DFT results

compound  symmetry  case  method  remark  result
Pd₂AuCu₂  -  (001) thin film, approximately 9 Å in thickness, {110}-oriented with respect to the parent tetragonal axes  rVV10  -  DOS within ~0.2 eV of EF 0.472 states/eV per atom
orthorhombic Nb₅WC₂N₄  #44  Ta_Nb (site 1 of 3), 1 of 10 replaced  r²SCAN+rVV10  -  DOS within ~0.4 eV of EF 0.308 states/eV per atom
hexagonal CrRhAs(101̄0) surface  #189  22.1 Å thin film  r²SCAN  not the ground state  mean nearest-neighbour distance 2.510 Å; extent of the slab's atomic coordinates along the surface normal 21.00 Å; shortest nearest-neighbor distance 2.427 Å
trigonal TaNb₃W₂C₃  #156  Ta_W (q = 0) (site 1 of 2), supercell of 36 atoms  r²SCAN+SOC  -  DOS within ~0.4 eV of EF 0.362 states/eV per atom
orthorhombic Ag₂SeO₄(001) surface  #70  6.3 Å thin film  HSE  -  VBM depth below vacuum 7.93 eV
monoclinic CuSn₂GaO₄  #12  V_Cu (q = 0), 32-site supercell, all Δμ = 0 relative to the elemental phases  BEEF-vdW  doubtful: it includes the strain energy of another functional's geometry  formation enthalpy 1.02 eV
trigonal TaMoS₃Se  #164  Ta_Mo (q = 0), 36-site supercell, all Δμ = 0 relative to the elemental phases  r²SCAN  doubtful: it includes the strain energy of another functional's geometry  formation enthalpy -0.84 eV
tetragonal La₂AuIn₈  #123  Ba_La, 1 of 8 replaced  optB88-vdW  -  DOS within ~0.4 eV of EF 0.449 states/eV per atom